Compound; Space group; Case; Method; Remark; Calculated E_gap [eV]
Ca2Li3Sc3; Amm2; -; HSE06; -; 0.00
TiV3; Cmcm; -; vdW-DF-C09; -; 0.00
HfMo2Nb6; C2/m; -; r2SCAN; -; 0.00
AlCuNi; Cmcm; (001) face, 7.6-Å-thick slab; HSE06; -; 0.00
CaGa4; I4/mmm; -; PBEsol; -; 0.00
Ir7Rh2; P-31m; (11-20) face, 4.7-Å-thick slab; r2SCAN; -; 0.00
VTlF2; R-3m; (11-20) surface, 4.9 Å film; HSE06; -; 0.00
CsMnVCl6; P312; -; r2SCAN; doubtful: the run may have ended in a false, metastable or unconverged electronic or spin state; 0.00
Al2Ru5Ta2Ti; P4/mmm; -; HSE06; -; 0.00
Rb4Al5In; Imm2; -; SCAN+rVV10; -; 0.17
magnesium boron nitride; P4/mmm; -; optB88-vdW; -; 0.22
YScPd; P-62m; (10-10) surface, 12.2 Å film; HSE06; -; 0.00